DFT results

According to HSE06-D3(BJ)//r²SCAN+rVV10, the reaction O-H* + O-SbCl2* → (O)2SbCl* + HCl (later ligand exchange; following O-H* + SbCl3 → O-SbCl2* + HCl; the grafted Sb is bonded to one O of the surface) on amorphous SiO2 with 4.1 OH per nm² (1.45 nm² cell) (remark: r2SCAN+rVV10 missed its lab check on barriers; one patch of a glass that a learned potential made) has an energy barrier from a local minimum to a saddle point, largest along the path of 0.93 eV and a reverse activation barrier, largest minimum-to-saddle rise of 0.52 eV.

At the r²SCAN+rVV10 level, the reaction GeH3* + H* → GeH2* + H2(g) (elimination from an adsorbed fragment; the group's H leaves with the other site's H) at two bonded surface atoms (Ge-GeH3 and Ge-H) on otherwise H-terminated Ge(110) (periodic surface cell, 1.36 nm²) (remark: not checked against measurements) shows a barrier height of 1.93 eV.